First-principles data

hexagonal TiWSe₂Te₂ [P6̄m2]
functional: rVV10
lowest optical phonon at the zone centre (negative if imaginary): 19.11 cm⁻¹

triclinic ordered ZnSi₀.₇₅Ge₀.₂₅N₂ [P1], at 6 gigapascals
functional: DFT-PBEsol
lowest optical phonon at the zone centre (negative if imaginary): 136.7 cm⁻¹
mean electronic relative permittivity: 5.308
long-wavelength refractive index (mean over directions): 2.304

cubic Tl₃NbSe₄ [I4̄3m]
functional: DFT-PBEsol
lowest optical phonon at the zone centre (negative if imaginary): 28.56 cm⁻¹
mean electronic relative permittivity: 8.972
long-wavelength refractive index (mean over directions): 2.995
birefringence (extraordinary less ordinary index): 0.000

VNbMoP3 [R3], -0.8% biaxial strain in the (0001) plane
functional: DFT-HSE06
lowest optical phonon at the zone centre (negative if imaginary): 213.8 cm⁻¹

rhombohedral ScGeSbTe₄ [R3m]
functional: rVV10
lowest optical phonon at the zone centre (negative if imaginary): 33.22 cm⁻¹

tetragonal Ca₃LaFe₄C₄ [I4mm], (100) biaxial strain, ε = -0.5%
functional: DFT-PBEsol
lowest optical phonon at the zone centre (negative if imaginary): 92.37 cm⁻¹

RbBiS2 [R-3m]
functional: DFT-PBEsol
lowest optical phonon at the zone centre (negative if imaginary): 53.59 cm⁻¹
mean lattice thermal conductivity at 300 K: 1.859 W/(m K)
lattice thermal conductivity across the c axis at 300 K: 2.046 W/(m K)
lattice thermal conductivity along the c axis at 300 K: 1.484 W/(m K)
mean lattice thermal conductivity at 300 K with a single isotope of each element: 1.862 W/(m K)

trigonal ZrSiC₂ [P3m1], at 2.5 gigapascals
functional: DFT-r2SCAN
lowest optical phonon at the zone centre (negative if imaginary): 176.2 cm⁻¹
mean lattice thermal conductivity at 300 K: 44.31 W/(m K)
lattice thermal conductivity across the c axis at 300 K: 51.18 W/(m K)
lattice thermal conductivity along the c axis at 300 K: 30.57 W/(m K)
mean lattice thermal conductivity at 300 K with a single isotope of each element: 47.48 W/(m K)

trigonal BAl₃N₂P₂ [P3m1]
functional: DFT-r2SCAN
lowest optical phonon at the zone centre (negative if imaginary): -369.6 cm⁻¹

trigonal Pd₂Ga₃ [P3̄m1]
functional: HISS
lowest optical phonon at the zone centre (negative if imaginary): 97.36 cm⁻¹

cubic ordered Na₀.₅K₀.₅In₀.₅Ga₀.₅F₃ [F4̄3m], sheared by +1.5% between the [001] and [110] axes
functional: DFT-r2SCAN
lowest optical phonon at the zone centre (negative if imaginary): 39.31 cm⁻¹

ScGaO3 [Pcca]
functional: MACE-MPA-0+D3(BJ) (machine-learned potential)
lowest optical phonon at the zone centre (negative if imaginary): 80.31 cm⁻¹

indium monophosphide, (110) biaxial strain, ε = +2%
functional: GFN1-xTB (tight binding)
lowest optical phonon at the zone centre (negative if imaginary): 314.9 cm⁻¹

In2GaPSb2 [P3m1]
functional: MACE-MPA-0 (machine-learned potential)
lowest optical phonon at the zone centre (negative if imaginary): 23.85 cm⁻¹

cubic TaNi₃ [Pm3̄m]
functional: HSE12
lowest optical phonon at the zone centre (negative if imaginary): 125.8 cm⁻¹

hexagonal HfCuGe [P6₃/mmc]
functional: DFT-r2SCAN
lowest optical phonon at the zone centre (negative if imaginary): 67.43 cm⁻¹

tetragonal ordered ZnS₀.₂₅Se₀.₅Te₀.₂₅ [I4̄2m]
functional: DFT-r2SCAN
lowest optical phonon at the zone centre (negative if imaginary): 70.57 cm⁻¹
mean electronic relative permittivity: 6.586
long-wavelength refractive index (mean over directions): 2.566

monoclinic RhCuTe₄ [P2/m]
functional: MACE-MPA-0 (machine-learned potential)
lowest optical phonon at the zone centre (negative if imaginary): 57.42 cm⁻¹

orthorhombic Ni₂TaAl₃ [Cmmm]
functional: PET-OMat-S (machine-learned potential)
lowest optical phonon at the zone centre (negative if imaginary): 94.04 cm⁻¹

rhombohedral zirconium(IV) telluride [R3̄m], (0001) biaxial strain, ε = -1%
functional: BEEF-vdW
lowest optical phonon at the zone centre (negative if imaginary): 93.94 cm⁻¹

hexagonal iron monogermanide [P6/mmm], -2.4% axial strain in the [11̄00] direction
functional: PET-OMat-S (machine-learned potential)
lowest optical phonon at the zone centre (negative if imaginary): 138.2 cm⁻¹

hexagonal magnesium boronitride, (0001) biaxial strain, ε = -2%
functional: DFT-PBEsol
lowest optical phonon at the zone centre (negative if imaginary): 49.25 cm⁻¹

tetragonal MgBeGe₂As₄ [I4̄], constrained to the MgBeGe₂P₄ lattice
functional: DFT-r2SCAN
lowest optical phonon at the zone centre (negative if imaginary): 66.62 cm⁻¹

tetragonal CdNbPt₂ [P4/mmm]
functional: SevenNet-0 (machine-learned potential)
lowest optical phonon at the zone centre (negative if imaginary): 62.76 cm⁻¹

Sn3TeS2Se3 [P3m1], on the lattice of Pt3TeS2Se3
functional: rVV10
lowest optical phonon at the zone centre (negative if imaginary): 44.20 cm⁻¹

cubic Ti₆PdPt [Pm3̄], (110) biaxial strain, ε = +1.5%
functional: DFT-HSE06
lowest optical phonon at the zone centre (negative if imaginary): 122.2 cm⁻¹

Be2Cd3STe4 [R3m]
functional: DFT-r2SCAN
lowest optical phonon at the zone centre (negative if imaginary): -149.9 cm⁻¹

rhombohedral GeBiSe₃ [R3̄], constrained to the SiBiSe₃ lattice
functional: rVV10
lowest optical phonon at the zone centre (negative if imaginary): 26.62 cm⁻¹

cubic copper(I) tetracyanoborate [P4̄3m], -4.5% axial strain in the [001] direction
functional: r²SCAN+D4
lowest optical phonon at the zone centre (negative if imaginary): 73.55 cm⁻¹
mean electronic relative permittivity: 3.151
long-wavelength refractive index (mean over directions): 1.775
birefringence (extraordinary less ordinary index): -0.048

rhombohedral Ta₂AlC [R3m], constrained to the Ta₂InC lattice
functional: DFT-r2SCAN
lowest optical phonon at the zone centre (negative if imaginary): 118.4 cm⁻¹

V2CuSi [P4/mmm]
functional: DFT-PBEsol
lowest optical phonon at the zone centre (negative if imaginary): 173.1 cm⁻¹

ZnPbHg2SeTe3 [Pmm2]
functional: MACE-MPA-0 (machine-learned potential)
lowest optical phonon at the zone centre (negative if imaginary): 12.17 cm⁻¹